Simulation summary

Ho6WO12 (space group R-3) / G₀W₀@r2SCAN (remark: 4f levels left out) / bandgap calculated with G0W0: 5.09 eV